First-principles data

PtAlMo6 (Pm-3) / DFT-LDA / incompressibility: 278 GPa
ordered Na0.75Li0.25I (R-3m), (10-10) slab, 5.2-Å-thick slab / WC / ionization potential: 5.56 eV
Cr2VSe2Te4, two-dimensional structure / DFT (PBEsol) / electron work function: 4.91 eV
Pb3La5 (P63/mcm), Cd_Pb, 8.33% Cd-doped / r2SCAN meta-GGA / a: 9.576 Å / lattice parameter c: 7.148 Å / average nearest-neighbor distance at the 11-coordinate dopant site: 3.604 Å / volume change per atom: -0.206 %